[RPBE-D3//r2SCAN+rVV10] ClF₃ adsorbed at the bare (110) facet of In₀.₅Ga₀.₅As, 0.69 intact molecules per nm² (remark: the same calculation in r2SCAN+rVV10 missed its lab check; partly dissociated, with a bond stretched by over 18%; the alloy is an ordered stand-in; at best metastable, as a reacted form is lower in r2SCAN+rVV10): electronic adsorption energy ΔE_ads, exothermic negative = -1.30 eV
[RPBE on r2SCAN geometries] clean W(110) surface after addition of 7.1 F/nm², recoil ejection of W from the surface, outward kick perpendicular to the surface on the W atom (10 W-W plus 2 W-F surface bonds, 1.55 Å below the top atom), 0.85 nm² supercell at 0 K (remark: the same calculation in r2SCAN missed its lab check on differences between elements' cohesive energies; the free atom's calculated spin isn't the real one's): single-point removal energy of neutral W with no geometry optimization = 8.82 eV
[r2SCAN molecular dynamics] Si₀.₅Ge₀.₅(100) with OH on each dimer's Si and H on its Ge, alternating sides along the row, recoil ejection of GeH from the surface, kick along the outward normal to the group GeH as a whole, which has 1 Ge-Ge and 2 Ge-Si bonds to the surface and whose Ge lies 2.12 Å below the highest atom, 1.22 nm² cell at 0 K, one trajectory after a recoil of 8.166 eV, the departing fragment being the kicked atoms with any ligands that hung on them, less any that have broken away: peak binding force on the escaping fragment = 4.20 eV/Å, rise of the departing fragment at the peak restoring force = 1.13 Å
[rev-vdW-DF2] reaction Ir(cod)(Cp)* → Ir(Cp)* + cod* on Ir(211) precovered with 7.7 O per nm², 1.82 nm² cell, cod: 1,5-cyclooctadiene (remark: this method missed its lab check on clean surfaces' barriers; the clean surface was searched harder than the layer; it binds differently on the clean surface; the clean surface's value is doubtful): change in apparent activation energy relative to the clean surface, both measured from the gas phase = -1.06 eV
[HSE06 (partly with r2SCAN force constants) + T-matrix and Boltzmann transport] monoclinic zirconium dioxide, Fe substituting for Zr, 1 × 10^20 defects per cm^3, each with charge -1 and 5 unpaired electrons, no scattering by free carriers, mean over crystal directions (remark: the same calculation in r2SCAN missed its lab check on dopants that give free carriers; the defect's scattering is probably a little low; leaves out scattering by the defect's spin or reorientation; the host's anharmonic force constants fit less well than usual): κph at T = 200 K = 13.5 W/mK, κph at T = 400 K = 7.12 W/mK, κph at T = 600 K = 5.07 W/mK
[binary-encounter-Bethe (BEB) theory on Hartree-Fock orbitals with an ωB97M-V threshold] gaseous Ti(NMe2)3(OSiH3), name: tris(dimethylamido)(siloxo)titanium (remark: not checked against measurements): total electron impact ionisation cross-section at 50 eV = 29.8 Å², total electron impact ionisation cross-section at 70 eV = 31.9 Å², total electron impact ionisation cross-section at 100 eV = 31.3 Å², total electron impact ionisation cross-section at 200 eV = 25.1 Å², total electron impact ionisation cross-section at 500 eV = 14.8 Å², total electron impact ionisation cross-section at 1000 eV = 9.01 Å²
[LAK on r2SCAN geometries] amorphous In-Ga-Zn oxide (In:Ga:Zn = 2:1:1), 99 O atoms, defect-free, quenched sample 8 (remark: such values missed their lab check; a learned potential made the glass): ¹⁷O C_Q magnitude averaged over all sites = 2.99 MHz, magnitude of the ¹⁷O quadrupole coupling constant C_Q averaged over the 31 atoms with 3 metal nearest neighbors = 4.29 MHz, magnitude of the ¹⁷O quadrupole coupling constant C_Q averaged over the 66 atoms with 4 metal nearest neighbors = 2.39 MHz
[HSE06-D3(BJ)//r2SCAN+rVV10] hydroxylated α-cristobalite SiO₂(101) (single silanols, 4.9 OH/nm²), reaction O-Zr(NEtMe)3* + H → O-Zr(NEtMe)2(NMeCHMe)* + H2 (hydrogen abstraction by a radical; following O-H* + Zr(NEtMe)4 → O-Zr(NEtMe)3* + HNEtMe; the grafted Zr is bonded to one O and one OH of the surface), simulation cell of area 1.63 nm² (remark: not checked against measurements): E_rxn (non-interacting reactants to non-interacting products) = -0.63 eV, energy of reaction with all products still adsorbed, relative to the isolated reactants = -0.68 eV, energy change on desorption of the product molecule (adsorbed → gas) = 0.05 eV
[harmonic transition-state theory on r2SCAN+rVV10//rev-vdW-DF2] elementary step SiH₃Cl* → SiH₃* + Cl* on RuSi(110) (CsCl structure, Ru/Si termination) precovered with 12.3 F nm⁻², A = 0.97 nm² (remark: the same calculation in rev-vdW-DF2 missed its lab check on clean surfaces' barriers; the surface itself rearranges; the layer rearranges into a lower form than its reference; an adsorbed state may be short-lived; it may split as it lands; the layer has a lower arrangement that the search missed; the barrier may be far too high, as the path may not begin at the reactant's lowest pose; counts from the reactant's rearranged layer; the top may be too high, as its layer is in a higher form than the reactant's; may include a further rebuilding of the surface; only an estimate, as no saddle converged): 200 °C forward rate constant, log10(k/s⁻¹) = -6.2, 300 °C forward rate constant, log10(k/s⁻¹) = -3.1, 400 °C forward rate constant, log10(k/s⁻¹) = -1.0
[ωB97M-V/SMD//B3LYP-D4] aqueous cleavage of the Si-O bond of Si(OH)3-OH by water (helped by ethylenediamine), 3 added explicit waters, c(etchant) = 1 mol/L, along the associative path (remark: this method missed its lab check): Gibbs free energy barrier at 25 °C (largest rise from the reactants or any preceding minimum) = 51.3 kJ mol⁻¹, log10 of the Eyring rate constant per bond (s⁻¹) at 25 °C and 1 M etchant = 3.8, dilute-limit log k at 25 °C (k = second-order Eyring rate constant per bond in M⁻¹ s⁻¹) = 3.8
[rev-vdW-DF2] adsorbed Hf(CH₂)(CH₃) on the silicon-terminated (210) surface of HfSi (indexed with b < c < a): d_min(Hf–Si), adsorbate Hf to surface Si = 2.55 Å, shortest bond between an Hf atom of the adsorbate and an Hf atom of the surface = 3.03 Å, d_min(C–Hf), adsorbate C to surface Hf = 2.42 Å, longest Hf-C bond length in the adsorbate = 2.23 Å, longest C-H bond length in the adsorbate = 1.12 Å
[HSE] wurtzite aluminum nitride [P6₃mc], complex formed by Y substituting for Al and the N vacancy, charge -1, spin 1, about Cs symmetry, nucleus: N with 4 Al at 1.86 to 1.95 Å, 3.65 Å from the atom with the most spin, mean of 2 alike (remark: the ground state is unsure): isotropic ¹⁴N hfcc = 12.9 MHz, dipolar hyperfine coupling T of ¹⁴N (A∥ = A_iso + 2T) = 1.27 MHz, quadrupolar coupling constant CQ for nitrogen-14 = 0.13 MHz, asymmetry of the EFG tensor = 0.67, Voronoi spin population of the atom = 0.060 electrons, atomic s spin population ρs (PAW sphere) = 0.009 electrons
[RPBE//rev-vdW-DF2] CH₃NCCH₂ on Al/Cu-terminated η2-CuAl(001) (axis setting b < c < a) (remark: the same calculation in rev-vdW-DF2 missed its lab check): adsorbate binding energy (negative = attractive) = -1.81 eV, formation energy (gas-phase references: CH₄, NH₃, H₂) = 3.56 eV
[collision theory for hard spheres 5 Å across] the gas-phase insertion NiCl2 + SiHCl → Ni(SiHCl2)Cl (remark: not checked against measurements; no saddle was found, and the real rate may be far lower; needs a change of spin, so may be far slower; may be far slower at low pressure): common logarithm of an upper bound on the second-order rate constant in cm³/molecule/s (100 °C, triplet reaction path, infinite-pressure limit) = -9.5, common logarithm of an upper bound on the second-order rate constant in cm³/molecule/s (200 °C, triplet reaction path, infinite-pressure limit) = -9.4, common logarithm of an upper bound on the second-order rate constant in cm³/molecule/s (300 °C, triplet reaction path, infinite-pressure limit) = -9.4, common logarithm of an upper bound on the second-order rate constant in cm³/molecule/s (400 °C, triplet reaction path, infinite-pressure limit) = -9.3
[r2SCAN+rVV10] HfO₂ in the tetragonal P42/nmc phase with 3.12% barium and 3.12% tungsten substitution on the cation sublattice, cell and ions relaxed to zero stress, single Hf₃₀BaWO₆₄ SQS cell (remark: this method missed its lab check; the tetragonal cell is distorted, and is tetragonal only on average): relative energy with respect to the ferroelectric Pca2_1 phase = 42.2 meV per formula unit
[r2SCAN+rVV10//rev-vdW-DF2] H₂ on NH/Rh(111) at a precoverage of 7.9 NH/nm², A = 1.01 nm² (remark: the same calculation in rev-vdW-DF2 missed its lab check on clean surfaces; it may split as it lands; the slab's lower magnetic state isn't used; it binds differently on the clean surface): change in adsorption energy relative to the clean surface (positive = weaker binding) = 0.53 eV
[TASK on r2SCAN geometries] 3C-SiC:S (F-43m, 1.56% of Si sites, [S] = 7.6×10²⁰ cm⁻³), periodic doping, neutral charge state, lattice vectors held at pristine r2SCAN values, -43m symmetry at the dopant, SOC off (remark: the same calculation in HSE06 missed its lab check; another form is close in energy, and other methods may prefer it): Fermi level position above the VBM = 2.504 eV, conduction-electron optical mass m_opt = 0.372 m₀, ωp (unscreened) = 2.37 eV
[r2SCAN+rVV10] SiMe4 adsorbed on fluorinated bixbyite Y2O3(111), with 3.1 bridging F per nm², 0.52 intact molecules per nm²: d_min(C_ads-Y_surf) = 3.05 Å
[HSE06 on r2SCAN geometries] amorphous mixed oxide of indium, gallium and zinc in the atomic proportions 1:4:1, Ga atom (bonded to 5 O; 3.86 Å from the defect) at an O vacancy holding one H (charge +1; as H on metal; the missing O was bonded to 3 Ga and 1 Zn; nearest metals Ga at 1.8 Å, Ga at 2.0 Å, Ga at 2.4 Å, Zn at 2.6 Å and Ga at 3.6 Å) (remark: such values missed their lab check; a learned potential made the glass; the sign means little, as η is near 1): C_Q (e²qQ/h) of ⁷¹Ga = 12.3 MHz
[LAK ΔSCF on r2SCAN geometries] amorphous In-Ga-Zn oxide (In:Ga:Zn = 5:1:6), metal with a share of the trapped electrons at interstitial H (charge -1; with two electrons trapped on metals) (remark: not checked against measurements; a learned potential made the glass; most sites may ionize in a larger cell; some sites aren't minima in HSE06; most sites include a lasting rearrangement of the glass; most sites are probably less stable than at charge +1): intersite spread in the chemical shift of the In 3d photoelectron binding energy (1σ, restricted to the 34 sites where that atom is In) = 0.19 eV, intersite spread in the chemical shift of the Zn 2p photoelectron binding energy (1σ, restricted to the 12 sites where that atom is Zn) = 0.26 eV
[PBEsol on rescaled r2SCAN geometries] Ru (ruthenium metal) [P6₃/mmc], Ti-F complex (substitutional Ti and off-center substitutional F on two Ru sites), cell with 96 lattice sites, actual separation 3.58 Å, nominal site separation 4.27 Å, 3 bridging host atoms, F 3-fold coordinated to Ru (remark: the same calculation in r2SCAN missed its lab check on indium's pairs in Cu and Ag; may include binding to the vacancy beside F; the interaction reaches far, so further shells and periodic images may matter): pair binding energy (positive when binding is favorable) = -0.149 eV
[LAK on r2SCAN geometries] amorphous mixed oxide of indium, gallium and zinc in the atomic proportions 5:1:3, O atom (neighbours In at 2.08 Å (which has 4 O), In at 2.09 Å (5 O), In at 2.10 Å (6 O); 3.45 Å from the defect) at an O vacancy holding one H (charge 0; as H on metal; the missing O was bonded to 2 In and 2 Zn; nearest metals Zn at 2.0 Å, In at 2.1 Å, In at 2.1 Å, Zn at 3.2 Å and Zn at 3.5 Å) (remark: a learned potential made the glass; it may ionize in a larger cell; this form is never the stable one in HSE06): s contribution to the local spin moment in the PAW sphere = 0.006 electrons, p-orbital spin population in the atom's PAW sphere = 0.047 electrons
[LC-ωPBE-D3(BJ)/SMD//B3LYP-D4] the aqueous reaction H3PO4 + Zn(OH)(SH)(H2O)2 → Zn(OH)(OP(O)(OH)2)(H2O)2 + H2S, undissociated molecules at 1 mol/L in pure water, no explicit solvent (remark: checked against only a few measurements): ΔG_rxn at 25 °C = -27.0 kJ mol⁻¹
[HSE06 (relaxed in HSE06)] Cl-doped amorphous Ga-Zn-O (one Cl_O, Ga:Zn = 1:5), site average (remark: a learned potential made the glass; not checked against measurements): Fermi level, counted upwards from the conduction band minimum, at which the ion takes two electrons and parts into a neutral O vacancy and a distant ion (charge +1) = 0.15 eV